Crystal & Case & Functional & Remark & Isotropic ¹¹⁵In hyperfine coupling [MHz] & Principal ¹¹⁵In hyperfine value (smallest in size) [MHz] & Principal ¹¹⁵In hyperfine value (middle in size) [MHz] & Principal ¹¹⁵In hyperfine value (largest in size) [MHz] \\
\hline
a-InGaZnO4 model prepared by cooling at 270 K/ps & In atom (neighbours O at 2.09, 2.09, 2.11, 2.18 and 2.24 Å; nearest metal In at 3.10 Å; 7.96 Å from the defect) at an O vacancy holding one H (charge 0; as H on metal; the missing O was bonded to 2 In, 1 Ga and 1 Zn; nearest metals Ga at 1.8 Å, Zn at 1.8 Å, In at 2.3 Å, In at 3.5 Å and In at 3.6 Å) & LAK on r²SCAN geometries & not checked against measurements; a learned potential made the glass; the isotropic part lacks core polarization; this form is never the stable one in HSE06 & 36.6 & 34.3 & 34.4 & 41.0 \\